Computed values

crystal, case, theory, remark, "mean bond length in cation layer 1 (counted from the surface, mean of both faces) [Å]", "mean bond length in cation layer 2 (counted from the surface, mean of both faces) [Å]"
a free-standing (001) film of 4 cation layers cut from monoclinic (P21/c) ZrO2, bare, r2SCAN+rVV10, not checked against measurements, 2.062, 2.119